Computed values

r2SCAN predicts that ZnCu2SiSe2S2 [C2, #5] (remark: signs depend on the cell's orientation) has a r63^ion of 0.42 pm/V, a r52^ion of 0.38 pm/V, a r32^ion of 0.42 pm/V, a r12^ion of -0.39 pm/V, a r43^ion of 0.28 pm/V and a r61^ion of -0.16 pm/V.

r2SCAN predicts that In2Li2GeS6 [Cc, #9] (remark: signs depend on the cell's orientation) has a r11^ion of -0.65 pm/V, a r53^ion of 0.49 pm/V, a r31^ion of 0.17 pm/V, a r33^ion of -0.13 pm/V, a r51^ion of -0.41 pm/V and a r23^ion of -0.25 pm/V.

r²SCAN and r²SCAN+rVV10 predicts that the magnesium mercury selenide MgHgSe2 [Pmn2_1, #31] (remark: signs depend on the cell's orientation) has a r13^ion of 6.63 pm/V, a r51^ion of 5.19 pm/V, a r23^ion of -3.22 pm/V, a r42^ion of -1.62 pm/V and a r33^ion of 0.68 pm/V.

r2SCAN predicts that Na2GeO3 [Cmc21] (remark: signs depend on the cell's orientation) has a r33^ion of -0.98 pm/V, a r13^ion of -0.22 pm/V, a r23^ion of -0.14 pm/V, a r51^ion of 0.02 pm/V and a r42^ion of 0.13 pm/V.